C (Fd-3m), Hg on C's site, charge -1, spin 1/2, about C3v symmetry, nucleus: Hg with 4 C at 1.92 to 1.96 Å, part of the defect, 1.96 Å from the atom with the most spin by r²SCAN on HSE06 geometries (remark: the isotropic part lacks core polarization) => isotropic ¹⁹⁹Hg hyperfine coupling a -751 MHz, axial ¹⁹⁹Hg hyperfine coupling b (A∥ = a + 2b) 333 MHz
rutile (titanium(IV) oxide), Ti-site Hg (Hg_Ti), charge -1, spin 1/2, about Ci symmetry, nucleus: Hg with 6 O at 2.11 to 2.31 Å, part of the defect and with the most spin by PBEsol on HSE06 geometries (remark: this charge is never the stable one; the isotropic part lacks core polarization) => isotropic ¹⁹⁹Hg hyperfine coupling a -454 MHz, axial ¹⁹⁹Hg hyperfine coupling b (A∥ = a + 2b) -102 MHz